hexagonal BN(0001) on rhombohedral Ga₂O₃(0001)
functional: r2SCAN+rVV10 with HSE06 band edges
valence offset (film less substrate): -0.0412 eV
conduction offset (film less substrate): 0.841 eV

PbFCl-type BaHCl(001) on tetragonal SnO₂(100)
functional: r2SCAN+rVV10 with HSE06 band edges
valence offset (film less substrate): 2.31 eV
conduction offset (film less substrate): 3.89 eV

P42/nmc HfO2(001) on Fd-3m Si(100)
functional: r2SCAN+rVV10
work of separation: 1.22 J/m²
shortest distance across: 1.73 Å
interface dipole: -0.574 eV

orthorhombic Pd₃S(001)/fcc Cu(111) stack, lattice match 3
functional: r2SCAN+rVV10
shortest distance across: 2.31 Å

orthorhombic Ag₂SeO₄(011)/cubic PtP₂(110) stack
functional: r2SCAN+rVV10
work of separation: 1.48 J/m²
shortest distance across: 2.30 Å
interface dipole: 0.115 eV

R-3 CaMgC2O6(10-14) on F-43m AgI(111)B
functional: r2SCAN+rVV10 with HSE06 band edges
valence offset (film less substrate): -2.32 eV
conduction offset (film less substrate): 2.60 eV

orthorhombic Co₂Si(100)/triclinic HfZrO₄(001) [baddeleyite (001)]
functional: r2SCAN+rVV10 with HSE06 band edges
remark: this method failed a lab check: a barrier's change between two metals on one substrate
electron barrier: 1.87 eV
hole barrier: 3.50 eV

orthorhombic NiSi(111)/cubic HfO₂(111)
functional: r2SCAN+rVV10 with HSE06 band edges
remark: this method failed a lab check: a barrier's change between two metals on one substrate
electron barrier: 1.59 eV
hole barrier: 3.85 eV